With WC, we obtain for Y4PSe2S [P2/m, no. 10] a V/N of 22.2 Å³/atom.